Computed values

ZnInGaO$_{4}$ (IGZO) (space group R3m), substitutional barium on the indium site (Ba$_{In}$), ordered model, charge -1
functional: HSE06
remark: its small supercell probably lowers the symmetry
interatomic separation r(Ba-O) for the 3 O atoms closest to Ba: 2.48 Å
stretching force constant between barium and each of its 3 nearest oxygen atoms: 4.8 eV/Å²
Ba–O distance (4th nearest O atom): 2.56 Å
Ba–O stretching force constant for the 4th nearest O atom: 3.0 eV/Å²
d(Ba–O) for the 5th–6th nearest O atoms: 2.58 Å
radial spring constant between barium and the 5th to 6th closest oxygen atoms: 2.9 eV/Å²